Simulation summary

r2SCAN predicts that AuScO2 (P6_3/mmc) has a crystal density of 8.24 g cm⁻³, an E_compound − E_competing phases of 17 meV/atom and a crystal binding energy relative to isolated atoms of 5.71 eV per atom.

r2SCAN gives hexagonal Sc3In (P63/mmc) a crystal density of 4.48 g cm⁻³, an E_compound − E_competing phases of -24 meV/atom, a crystal binding energy relative to isolated atoms of 4.00 eV per atom and a density of states at the Fermi level of 0.77 per eV per atom. As measured, Sc3In (P63/mmc) has a density of 4.38 g/cm³ (hexagonal).

r2SCAN predicts that CaPd2Ge2 (I4/mmm) has a crystal density of 7.04 g cm⁻³, an E_compound − E_competing phases of -26 meV/atom, a crystal binding energy relative to isolated atoms of 4.34 eV per atom and a density of states at the Fermi level of 0.50 per eV per atom.

r2SCAN gives ScZrCoSi2 (C2/m) a crystal density of 5.25 g cm⁻³, an E_compound − E_competing phases of -2 meV/atom, a crystal binding energy relative to isolated atoms of 5.62 eV per atom and a density of states at the Fermi level of 0.43 per eV per atom.

r2SCAN predicts that Hf2ZrN (Immm) has a crystal density of 10.86 g cm⁻³, an E_compound − E_competing phases of 67 meV/atom, a crystal binding energy relative to isolated atoms of 6.78 eV per atom and a density of states at the Fermi level of 0.49 per eV per atom.

r2SCAN gives NaGaGe2O6 (C2/c) a crystal density of 4.87 g cm⁻³, an E_compound − E_competing phases of -6 meV/atom and a crystal binding energy relative to isolated atoms of 4.82 eV per atom.

r2SCAN gives ZnAlPSe (R3m) a crystal density of 3.91 g cm⁻³, an E_compound − E_competing phases of 9 meV/atom and a crystal binding energy relative to isolated atoms of 3.53 eV per atom.

r2SCAN predicts that MnOs (P-6m2) has a crystal density of 14.90 g cm⁻³, an E_compound − E_competing phases of 115 meV/atom, a crystal binding energy relative to isolated atoms of 5.67 eV per atom and a density of states at the Fermi level of 0.75 per eV per atom.